First-principles data

1. amorphous HfO2 with 6.7 OH per nm², reaction O-H* + WF6 → O-WF5* + HF, 1.19 nm² cell, gas at 10 Pa: transition-state theory on r²SCAN+rVV10 (remark: this method missed its lab check on sticking probabilities; a higher saddle may lie on the way; a lower path may exist; one patch of a glass that a learned potential made) decadic logarithm of the reverse reaction rate constant, k in s⁻¹, at 250 °C 7.9, decadic logarithm of the reaction probability per incident molecule at 250 °C 0.0
2. bare NiSi(010), in the setting Pnma, whose b is the shortest axis, reaction MoCl5 → MoCl4* + Cl* at a full inhibitor layer of (dimethylamino)trimethylsilane (bound by SiMe3(NMe2) → SiC5H14N* + ½ H2; 0.9 per nm²), 1.13 nm² cell, gas at 10 Pa: transition-state theory on r²SCAN+rVV10 (remark: not checked against measurements; an unconfirmed saddle; other bonds change too; the slab has a lower form; with estimated vibrations) decadic logarithm of the reverse reaction rate constant, k in s⁻¹, at 400 °C 9.6